Simulation summary

Q: What does harmonic transition-state theory on rev-vdW-DF2 give for the reaction HCOOH* → HCO* + OH* on Ru(10-15) precovered with 1.2 dmpd per nm² (1.69 nm² cell, dmpd: 2,4-dimethylpentadienyl) (remark: this method missed its lab check on clean surfaces' barriers)?
A: The log10 of the forward rate constant in s⁻¹ (200 °C) is 9.0, the log10 of the forward rate constant in s⁻¹ (300 °C) is 9.7, the log10 of the forward rate constant in s⁻¹ (400 °C) is 10.3 and the log10 of the backward rate constant in s⁻¹ (300 °C, per site at unit coverages) is -0.5.

Task: estimate the harmonic transition-state theory on r2SCAN+rVV10//rev-vdW-DF2 result for transfer of the cyclic CCHCHCHCHCH ligand from adsorbed Mo(cyclo[CCHCHCHCHCH])(C6H6) to the Mo(110) surface, giving Mo(C6H6)* and cyclo[CCHCHCHCHCH]* (remark: the same calculation in rev-vdW-DF2 missed its lab check on barriers; an adsorbate's ring lies on the surface, and has nearly left its metal; the saddle has no imaginary mode on a rigid slab).
Answer: log10 of the forward rate constant in s⁻¹ (200 °C) 1.8, log10 of the forward rate constant in s⁻¹ (300 °C) 3.8, log10 of the forward rate constant in s⁻¹ (400 °C) 5.2 and log10 of the backward rate constant in s⁻¹ (300 °C, per site at unit coverages) 6.7

Q: What does harmonic transition-state theory on r2SCAN+rVV10//rev-vdW-DF2 give for the reaction Rh(cod)(Cp)* → Rh(cod)* + (Cp)* on Rh(111) precovered with 7.6 CO per nm² (1.57 nm² cell, cod: 1,5-cyclooctadiene) (remark: the same calculation in rev-vdW-DF2 missed its lab check on clean surfaces' barriers; the path may rise further; only an estimate, as no saddle converged; the slab's lower magnetic state isn't used; may be too fast, as any rise to the separated fragments isn't counted)?
A: The log10 of the forward rate constant in s⁻¹ (200 °C) is 8.7, the log10 of the forward rate constant in s⁻¹ (300 °C) is 9.3 and the log10 of the forward rate constant in s⁻¹ (400 °C) is 9.8.

Q: What does harmonic transition-state theory on rev-vdW-DF2 give for NH3* → NH2* + H* on Cp-precovered Ir(111) (1.9 Cp/nm²) (1.61 nm² surface supercell) (remark: this method missed its lab check on clean surfaces' barriers; the layer has a lower arrangement that the search missed)?
A: The log10 of the forward rate constant in s⁻¹ (200 °C) is 2.3, the log10 of the forward rate constant in s⁻¹ (300 °C) is 4.1 and the log10 of the forward rate constant in s⁻¹ (400 °C) is 5.3.